Q: What does LAK on r²SCAN geometries give for an O atom (neighbours Ga at 1.88 Å (which has 4 O), Zn at 1.92 Å (4 O), Ga at 1.94 Å (4 O), Ga at 2.34 Å (5 O); 2.44 Å from the defect) at an O vacancy holding two H (charge +1; as two H on metals; the missing O was bonded to 2 In and 2 Zn; nearest metals In at 2.0 Å, In at 2.2 Å, Zn at 2.2 Å, Zn at 2.3 Å and Ga at 3.4 Å) in reduced-density amorphous InGaZnO4 (ρ = 5.24 g cm⁻³) (remark: a learned potential made the glass; this form is never the stable one in HSE06)?
A: The Ns↑ − Ns↓ in the atom's PAW sphere is 0.003 electrons and the p-projected spin density integrated over the atomic PAW sphere is 0.081 electrons.